Simulation summary

[LAK on r2SCAN geometries] InGaZnO4 in a low-density amorphous state at 5.24 g/cm³, O atom (bonded to 1 In, 1 Ga and 1 Zn; 3.56 Å from the defect) at an O vacancy (charge 0; the missing O was bonded to 1 Ga and 3 Zn; nearest metals Ga at 1.6 Å, Zn at 1.7 Å, Zn at 2.5 Å, Zn at 2.6 Å and Zn at 3.7 Å) (remark: such values missed their lab check; a learned potential made the glass): nuclear quadrupole coupling constant C_Q of ¹⁷O = 4.42 MHz
[rev-vdW-DF2] solid W(acac)(OMe)3O, molecular crystal, space group P21/c, 4 formula units per primitive cell: ρ = 2.237 g/cm³, length of the crystallographic unique axis = 11.958 Å, lowest Γ-point optical phonon wavenumber = 18 cm⁻¹
[rev-vdW-DF2 on r2SCAN+rVV10 geometries] one Ni atom on unsupported monolayer h-BN with a di-vacancy defect (remark: the same calculation in r2SCAN+rVV10 missed its lab check): maximum binding energy over all sites, relative to the free atom (positive = bound) = 7.26 eV, energy of the transition state for crossing the sheet, with the free atom as zero = -6.99 eV, energy of the lowest-energy site referenced to the adatom on the pristine sheet = -6.15 eV, relative energy of the pass-through transition state (zero: adatom on pristine sheet) = -5.88 eV
[ωB97M-V//ωB97X-D3(BJ)] gas-phase dissociation Mo(MeCp)2⁻ → Mo(MeCp) + MeCp⁻ (remark: not checked against measurements): dissociation energy at 0 K = 4.28 eV
[PBEsol (partly with r2SCAN force constants) + T-matrix and Boltzmann transport] c-boron monophosphide, arsenic dopant on a phosphorus site, neutral, 1e20 defects/cm³ (remark: the same calculation in r2SCAN missed its lab check): mean defect-induced phonon scattering rate at 1.5 THz = 0.085 ns⁻¹, mean defect-induced phonon scattering rate at 2 THz = 0.30 ns⁻¹, mean defect-induced phonon scattering rate at 3 THz = 2.1 ns⁻¹, mean defect-induced phonon scattering rate at 4 THz = 13 ns⁻¹, mean defect-induced phonon scattering rate at 6 THz = 180 ns⁻¹, mean defect-induced phonon scattering rate at 8 THz = 75 ns⁻¹
[r2SCAN+rVV10] one Zr atom on unsupported 1H-MoS2 monolayer with three S columns removed around a single ring, where it lands (remark: this method missed its lab check): atom-to-midplane distance of the sheet = 1.79 Å
[CCSD(T)//ωB97X-D3(BJ)] gaseous Si(OMe)(OEt), name: ethoxo(methoxo)silicon (remark: not checked against measurements; more diffuse functions might bind the anion more; the ion is at best metastable): adiabatic EA = -0.22 eV, anion vertical detachment energy = 0.11 eV
[r2SCAN] C on Si's site with added H near the interface of SiO2 on the polar faces of 4H-SiC, 0.8 Å into the 4H-SiC from interface 1, the Si face, (0001), of 4H-SiC against SiO2 (remark: one site in one model; the passivant doesn't stay bonded at the defect; not checked against measurements): defect passivation energy (products minus reactants) for a molecular H2 reservoir, with EF midway between the VBM and CBM of 4H-SiC = -0.37 eV
[transition-state theory with Eckart tunneling on ωB97M-V//ωB97X-D3(BJ)] reaction Si(CH3)4(g) + SiH4(g) → CH3Si(CH3)2SiH3(g) + CH4(g) (remark: not checked against measurements): log10(k∞/cm³ molecule⁻¹ s⁻¹) at 100 °C = -58.4, log10(k∞/cm³ molecule⁻¹ s⁻¹) at 200 °C = -48.7, log10(k∞/cm³ molecule⁻¹ s⁻¹) at 300 °C = -42.3, log10(k∞/cm³ molecule⁻¹ s⁻¹) at 400 °C = -37.7
[transition-state theory on ωB97M-V//r2SCAN+rVV10] amorphous HfO2 with 6.7×10¹⁴ OH/cm², reaction O-H* + HfCp(NMe2)3 → O-Hf(C5H5)(NMe2)2* + HNMe2 (HfCp(NMe2)3 = (cyclopentadienyl)tris(dimethylamido)hafnium) at a full inhibitor layer of aniline (bound by aniline + OH* → C6H6N* + H2O; 4.2 per nm²), less one molecule per cell,, 1.19 nm² cell, gas at 10 Pa (remark: not checked against measurements; a surface atom is drawn up, over an unknown barrier; an unconfirmed saddle; one patch of a glass that a learned potential made; with estimated vibrations): log10 of the net rate per site in s⁻¹ at 150 °C, for this reaction in the absence of competing ones = -14.7, log10 of the net rate per site in s⁻¹ at 250 °C, for this reaction in the absence of competing ones = -12.8, log10 of the net rate per site in s⁻¹ at 350 °C, for this reaction in the absence of competing ones = -11.6
[r2SCAN-D4//ωB97X-D3(BJ)] the gas-phase ion-pair formation e⁻ + ZrS → Zr⁺ + S⁻ + e⁻ (remark: not checked against measurements; a ground state's spin is unsure; an atom's spin-orbit lowering may be too small): thermochemical onset at 0 K = 10.08 eV
[r2SCAN+rVV10] tungstenite (tungsten disulphide) (P6_3/mmc, #194), phosphorus in an interstitial position: Bader charge on P for defect charge state q = -1 = 0.30 e
[r2SCAN] Ta at the Ru/TiN coincidence phase boundary, (0001) plane of Ru against the Ti-terminated (111) plane of TiN, one solute atom per 1.01 nm², matched at 16:13 surface cells, rotated by 13.9°, TiN strained by 0.3% and 0.3% (remark: not checked against measurements; an idealized interface, with no sites tried inside the TiN; the conductor would break within itself first): solute free-surface segregation energy, Ru fracture surface vs bulk Ru substitutional site (negative if favourable) = -0.54 eV
[PBEsol on r2SCAN+rVV10 geometries] Nb in place of Ti at the head-to-tail 90° domain wall on (101) in tetragonal PbTiO3, charge +1, defect at (0.5, 0.5, 0.5) of the non-polar parent's cell, one defect per 89 Å² of wall (remark: not checked against measurements; a lower bound): domain-wall motion barrier without the defect, for the same wall area = 0.047 eV
[harmonic transition-state theory on optB88-vdW//rev-vdW-DF2] splitting of chemisorbed CH3N into adsorbed CH3 and a nitrogen adatom on Al-terminated Al3Ta(110) (remark: the same calculation in rev-vdW-DF2 missed its lab check on barriers): 200 °C forward rate constant, log10(k/s⁻¹) = -6.9, 300 °C forward rate constant, log10(k/s⁻¹) = -3.3, 400 °C forward rate constant, log10(k/s⁻¹) = -0.7, log10(k_rev/s⁻¹) at 300 °C, per site at unit coverages = -3.2
[RPBE//r2SCAN+rVV10] H/Si(100)-(2×1) with one H at each end of every dimer, reaction Si-H* + ZrCl4 → Si-Cl* + ZrHCl3 (ligand's swap with surface hydrogen), 1.18 nm² cell (remark: not checked against measurements): adsorption energy E_ads of the reactant (negative = exothermic) = 0.41 eV, reaction energy after byproduct desorption, relative to the separated reactants = 1.23 eV, ΔE (separated reactants → adsorbed products, before desorption) = 1.44 eV, desorption energy E_des of the gaseous product = -0.21 eV
[ωB97M-V without VV10//ωB97X-D3(BJ)] gaseous SbH2(SMe), name: dihydrido(methanethiolato)antimony (remark: not checked against measurements): static electronic polarizability (αxx + αyy + αzz)/3 = 11.8 Å^3
[transition-state theory on optB88-vdW//r2SCAN+rVV10] amorphous SiO2 with 4.1×10¹⁴ OH/cm², reaction Ru(chd)(CO)3 → Ru(chd)(CO)2* + CO (Ru(chd)(CO)3 = tricarbonyl(1,3-cyclohexadiene)ruthenium) at a full inhibitor layer of butylphosphonic acid (bound by BuPO3H2 + OH* → PC4H10O3* + H2O; 3.4 per nm²), 1.45 nm² cell, gas at 10 Pa (remark: not checked against measurements; from a constrained structure, not a true saddle; one patch of a glass that a learned potential made; the slab has a lower form; with estimated vibrations): log10[k(250 °C)/s⁻¹] for the adsorbed precursor state reacting = -24.9
[r2SCAN+rVV10] free-standing α-Al2O3 in the corundum structure (R-3c, (10-10) slab, thickness = 12 cation layers), indexed on a 4.8 × 4.8 × 13.0 Å cell, at -2% biaxial strain, bare (remark: not checked against measurements): average bond length in cation layer 1 from the surface (averaged over both surfaces) = 1.792 Å, average bond length in cation layer 2 from the surface (averaged over both surfaces) = 1.857 Å, average bond length in cation layer 3 from the surface (averaged over both surfaces) = 1.865 Å, average bond length in cation layer 4 from the surface (averaged over both surfaces) = 1.887 Å, average bond length in cation layer 5 from the surface (averaged over both surfaces) = 1.886 Å, average bond length in cation layer 6 from the surface (averaged over both surfaces) = 1.880 Å
[HSE06] MgO (Fm-3m), K on Mg's site (remark: not checked against measurements): E_ZPL (electron capture, initial charge 0) = 5.99 eV, lattice relaxation energy for electron capture by the 0 charge state = 1.03 eV, average phonon energy ⟨ħω⟩ for electron trapping at a defect of charge 0 = 68 meV, HR factor S, lower limit (e⁻ capture, charge state 0) = 15.0, classical barrier for nonradiative electron capture in the 0 charge state = 5.98 eV, vertical emission energy for radiative electron capture by the 0 state = 4.96 eV
[HSE06] O interstitial in an amorphous In-Ga mixed oxide (In:Ga = 2:1 by moles of metal), at a site where it rests at charge 0 as a peroxide ion, with O bonded to Ga at 1.86 Å, In at 2.17 Å, and O bonded to In at 2.22 Å, In at 2.52 Å (remark: a learned potential made the glass; not checked against measurements, and a related check on crystals missed; a single hole may be bound too weakly; one site in one model; includes a lasting rearrangement of the glass; a lower form of another sort isn't counted): effective correlation energy U = -1.33 eV
[r2SCAN] zinc blende AlN with Zn on 12.5% of the cation sites and Mo on 4.17% of the cation sites, stress-free, one quasi-random Al40Zn6Mo2N48 cell (remark: not checked against measurements): total energy relative to the wurtzite structure = 27.7 meV per formula unit
[r2SCAN ΔSCF on r2SCAN+rVV10 geometries] Ru(0001)-p(2×2)-O (θ = 1/4, hcp sites), Si atom (in HISi; bonded to H and I, and to O and Ru of the surface) of reacted SiH2I2 (split into HISi (on O and Ru), H (on Ru) and I (on Ru)), coverage 0.99 per nm² (remark: not checked against measurements; other products may be lower): Si 2p3/2 core-level shift relative to Si bonded to 2 H and 2 I in gas-phase SiH2I2 after adding the work function of the adsorbate-free surface = -2.79 eV, Si 2p3/2 core-level shift in the initial-state approximation, referenced to Si with 2 H and 2 I bonded neighbors in gaseous SiH2I2, with the pre-adsorption work function added = -0.37 eV, final-state (screening) part of the Si 2p3/2 shift (relative to Si bonded to 2 H and 2 I in gaseous SiH2I2, after adding the adsorbate-free surface's work function) = -2.42 eV
[ωB97M-V//ωB97X-D3(BJ)] gas-phase dissociation V(O)Me → VO + CH3 (remark: not checked against measurements): D_0 = 2.41 eV